Calculated properties

| crystal | symmetry | case | method | remark | result |
|---|---|---|---|---|---|
| ordered YSc0.5Al0.5N2 | R-3m | +1.5% biaxial (10-10) strain at constant perpendicular cell length | PET-OMat-S (machine-learned potential) | - | energy relative to the unstrained cell 7.002 meV/atom; mean in-plane stress, positive in tension 5.886 GPa |
| orthorhombic tridymite (SiO2) | C222_1 | under +3.38% shear between [001] and [010] | Vashishta (force field) | - | energy relative to the unstrained cell -1.705 meV/atom; shear stress 1.322 GPa |
| Ge1 Mg1 O3 | R32 | -1.2% biaxial strain parallel to (0001) | rigid-ion Morse (force field) | - | energy relative to the unstrained cell 3.647 meV/atom; mean in-plane stress, positive in tension -5.078 GPa |
| B8 N7 P1 | Pm | -0.8% uniaxial strain parallel to [010] | GFN1-xTB (tight binding) | - | energy relative to the unstrained cell 0.953 meV/atom; uniaxial stress, positive in tension -5.726 GPa |
| Ca1 O8 Sc2 Si2 | P-3c1 | -0.8% biaxial strain parallel to (0001) | PET-OMat-S (machine-learned potential) | - | energy relative to the unstrained cell 0.729 meV/atom; mean in-plane stress, positive in tension -0.974 GPa |
| CaBe2Ge2-type SrPt2As2 | - | -1.5% biaxial strain parallel to (001) | MACE-MPA-0 (machine-learned potential) | - | energy relative to the unstrained cell 2.671 meV/atom; mean in-plane stress, positive in tension -1.403 GPa |
| Ga4Te2SeS | - | sheet, +2% uniaxial strain along a shortest lattice vector | DFT-PBEsol | - | energy relative to the unstrained cell 2.327 meV/atom; uniaxial stress, positive in tension 1.235 N/m |
| InGaNAs | R3m | +2% biaxial strain in the (11-20) plane | revPBE | doubtful | energy relative to the unstrained cell 3.940 meV/atom |
| ordered ZnSe0.5Te0.5 | R3m | +1% biaxial strain parallel to (0001) | Stillinger-Weber (force field) | - | energy relative to the unstrained cell 2.374 meV/atom; mean in-plane stress, positive in tension 1.440 GPa |
| Ru2IrAg | Pmm2 | +1% biaxial strain in the (001) plane | PET-OMAD-S (machine-learned potential) | - | energy relative to the unstrained cell 3.671 meV/atom; mean in-plane stress, positive in tension 4.038 GPa |
| ordered CuIn0.5Al0.5Te2 | I-4 | -2.4% uniaxial strain parallel to [110] | PET-OMAD-S (machine-learned potential) | - | energy relative to the unstrained cell 3.001 meV/atom; uniaxial stress, positive in tension -1.414 GPa |
| Al2AsSb | P-4m2 | +1% biaxial strain in the (001) plane | SevenNet-l3i5 (machine-learned potential) | - | energy relative to the unstrained cell 1.208 meV/atom; mean in-plane stress, positive in tension 0.703 GPa |
| Si4 Ti3 V1 | Pmmm | +3% biaxial strain parallel to (010) | MACE-MPA-0 (machine-learned potential) | - | energy relative to the unstrained cell 8.125 meV/atom; mean in-plane stress, positive in tension 1.865 GPa |
| half-Heusler ScNiBi | F-43m | -2.4% biaxial strain parallel to (001) | DFT-PBE | - | energy relative to the unstrained cell 15.12 meV/atom; mean in-plane stress, positive in tension -5.049 GPa |
| InAlSb2 | I-42d | +2% biaxial strain in the (001) plane | PBE+D4 | - | energy relative to the unstrained cell 5.223 meV/atom; mean in-plane stress, positive in tension 1.265 GPa |
| Ba2 O6 Sn1 Zr1 | P4/mmm | -0.5% uniaxial strain parallel to [100] | rigid-ion Morse (force field) | - | energy relative to the unstrained cell 0.326 meV/atom; uniaxial stress, positive in tension -1.462 GPa |
| ordered Cd0.25Zn0.75S | P3m1 | +2% biaxial (0001) strain at constant perpendicular cell length | PET-OMAD-S (machine-learned potential) | - | energy relative to the unstrained cell 7.867 meV/atom; mean in-plane stress, positive in tension 2.963 GPa |
| ordered Ge0.75Si0.25 | R3m | -1.5% biaxial strain parallel to (0001) | GFN1-xTB (tight binding) | - | energy relative to the unstrained cell 5.136 meV/atom; mean in-plane stress, positive in tension -2.349 GPa |
| Sr2Ca2As2O | Cmm2 | +2% biaxial strain in the (100) plane | PET-OMAD-S (machine-learned potential) | - | energy relative to the unstrained cell 6.476 meV/atom; mean in-plane stress, positive in tension 2.051 GPa |
| CsCl-type RbCl | - | -2.4% biaxial strain parallel to (110) | DFT-PBEsol | - | energy relative to the unstrained cell 4.891 meV/atom; mean in-plane stress, positive in tension -1.110 GPa |
| ordered Si0.5Ge0.5 | Pmm2 | +2.4% biaxial strain parallel to (001) | vdW-DF | - | energy relative to the unstrained cell 10.29 meV/atom; mean in-plane stress, positive in tension 2.842 GPa |
| NiAs-type MoN | P63/mmc | +4.5% biaxial strain in the (0001) plane | SevenNet-0 (machine-learned potential) | - | energy relative to the unstrained cell 64.65 meV/atom; mean in-plane stress, positive in tension 19.90 GPa |
| In2 N3 Y1 | C2/c | -4.5% biaxial (001) strain at constant perpendicular cell length | PET-MAD-S 1.6 (machine-learned potential) | - | energy relative to the unstrained cell 75.66 meV/atom; mean in-plane stress, positive in tension -22.87 GPa |
| TlBPAs | R3m | -3% biaxial strain in the (11-20) plane | PET-OMAD-S (machine-learned potential) | - | energy relative to the unstrained cell 16.41 meV/atom; mean in-plane stress, positive in tension -4.471 GPa |
| ordered Sn0.5Si0.125Ge0.375 | Cm | +1.5% biaxial strain parallel to (001) | PET-OMAD-S (machine-learned potential) | - | energy relative to the unstrained cell 3.336 meV/atom; mean in-plane stress, positive in tension 1.248 GPa |
| N3 Nb1 Ta2 | P-6 | -1% biaxial strain parallel to (10-10) | DFT-PBE | - | energy relative to the unstrained cell 4.394 meV/atom; mean in-plane stress, positive in tension -6.233 GPa |
| C1 N1 Ti2 | P4/mmm | +2% biaxial strain parallel to (001) | MACE-MPA-0 (machine-learned potential) | - | energy relative to the unstrained cell 16.14 meV/atom; mean in-plane stress, positive in tension 12.50 GPa |
| α-MgCl2 | R-3m | +2.4% biaxial (0001) strain at constant perpendicular cell length | PBE+D3(BJ) | - | energy relative to the unstrained cell 6.678 meV/atom; mean in-plane stress, positive in tension 1.966 GPa |
| ordered GaP0.5As0.5 | Cm | +1.2% biaxial strain parallel to (010) | DFT-PBEsol | - | energy relative to the unstrained cell 2.869 meV/atom; mean in-plane stress, positive in tension 1.894 GPa |
| Bi1 Sb1 | R3m | +4.5% biaxial (11-20) strain at constant perpendicular cell length | DFT-PBEsol | - | energy relative to the unstrained cell 33.80 meV/atom; mean in-plane stress, positive in tension 3.310 GPa |
| CaTiSiO5 | C2/c | +1.5% biaxial strain in the (100) plane | SevenNet-0 (machine-learned potential) | - | energy relative to the unstrained cell 4.844 meV/atom; mean in-plane stress, positive in tension 4.259 GPa |
| natroxalate (NaCO2) | - | uniaxial strain ∥ [010]: +1%, transverse dimensions constant | PET-OMAD-S (machine-learned potential) | - | energy relative to the unstrained cell 0.356 meV/atom; uniaxial stress, positive in tension 0.962 GPa |